DFT results

We ran ωB97X-D3(BJ) on the barrier-top structure of the gas-phase ligand exchange Nb(CH₃)₃Cl₂ + SiH₃N(CH₃)₂ → Nb(N(CH₃)₂)(CH₃)₃Cl + SiH₃Cl (singlet path) and found that its breaking niobium–chlorine bond distance is 2.81 Å, its breaking-bond Nb-Cl MBO is 0.38, its breaking silicon–nitrogen bond distance is 2.33 Å, its breaking-bond Si-N MBO is 0.30, its interatomic distance R(Nb-N) of the incipient bond is 2.03 Å and its Nb–N Mayer bond order (forming bond) is 0.74.